* reaction Al(CH3CH(CH2)CH3)2(CH3O)* → Al(CH3CH(CH2)CH3)(CH3O)* + CH3CH(CH2)CH3* on Al-terminated Al3Ta(110): harmonic transition-state theory on optB88-vdW//rev-vdW-DF2 (remark: the same calculation in rev-vdW-DF2 missed its lab check on barriers; a bond is so stretched that an adsorbate may be little more than its pieces; the path may not begin at the reactant's pose) log10 of the forward rate constant in s⁻¹ (200 °C) 10.1, log10 of the forward rate constant in s⁻¹ (300 °C) 10.4, log10 of the forward rate constant in s⁻¹ (400 °C) 10.6
* H at an interstitial site in amorphous In-Ga oxide (In:Ga = 1:1 at. ratio), 180-atom supercell, sample 2: HSE06 (relaxed in HSE06) + transition-state theory with r²SCAN prefactors (remark: a learned potential made the glass; the activation energy is too high, to judge by measurements; the highest saddle's energy is only estimated) log10 of the defect's diffusivity in cm²/s (charge +1, at 100 °C) -18.7, log10 of the defect's diffusivity in cm²/s (charge +1, at 200 °C) -14.9, log10 of the defect's diffusivity in cm²/s (charge +1, at 300 °C) -12.5, log10 of the defect's diffusivity in cm²/s (charge +1, at 400 °C) -10.9
* the gas-phase reaction Nb(tBu)F4 → NbF4 + tBu: a collision-limit estimate on ωB97M(2)//PBE0-D3(BJ) (remark: not checked against measurements) log10 of an upper bound on the high-pressure rate constant in s⁻¹ (200 °C) -3.3, log10 of an upper bound on the high-pressure rate constant in s⁻¹ (300 °C) 0.6, log10 of an upper bound on the high-pressure rate constant in s⁻¹ (400 °C) 3.3
* thermal ALD of CoSi on Co/Si-terminated CoSi(100) from CoCp(CO)2, then Si2Cl6, then H2, doses: 10 Pa for 2 s then 100 Pa for 10 s then 100 Pa for 10 s, with 5 s purges: a mean-field microkinetic model on r²SCAN+rVV10//rev-vdW-DF2 (worse than guessing on published processes) (remark: this model missed its lab check; growth from the precursor alone may be false; the model has no sink for the precursor's carbon, so any that stays limits growth; some by-products' volatility is assumed; the slab's lower magnetic state isn't used; self-limited growth, with solid SiC favoured) net Co growth per cycle (400 °C) 0.84 atoms/nm², net Si growth per cycle (400 °C) 0.85 atoms/nm²